{"compound": "rhombohedral sodium hydrosulfide(11-20) slab", "space_group": "No. 160", "system": "19.9 Å film", "method": "r2SCAN+D4", "E_vac − E_VBM [eV]": 5.66}
{"compound": "CdO", "space_group": "I4/m", "system": "(100) surface, 9.0 Å film", "method": "GGA-PBEsol", "E_vac − E_VBM [eV]": 5.07}
{"compound": "tetragonal Pb4SnS5(100) slab", "space_group": "No. 87", "system": "9.3 Å film", "method": "r2SCAN+rVV10", "remark": "doubtful: the cells may differ in a second way, such as a distortion that only some of them made, so their differences needn't come from the stated change", "E_vac − E_VBM [eV]": 4.66}
{"compound": "BeZnS2", "system": "(11-20)-oriented film, about 7 Å thick ({110} on the underlying cubic axes)", "method": "GGA-PBEsol", "E_vac − E_VBM [eV]": 6.30}